{"compound": "gas-phase dissociative ionization e⁻ + AlH(OMe)2 → AlH(OMe)⁺ + OCH3 + 2 e⁻", "method": "ωB97M-V//ωB97X-D3(BJ)", "remark": "not checked against measurements", "reaction threshold energy from thermochemistry at 0 K [eV]": 11.65}
{"compound": "gas-phase ion-pair formation e⁻ + GeF4(NHMe2) → GeF3(NHMe2)⁺ + F⁻ + e⁻", "method": "B2GP-PLYP-D3(BJ)//ωB97X-D3(BJ)", "remark": "not checked against measurements", "reaction threshold energy from thermochemistry at 0 K [eV]": 8.38}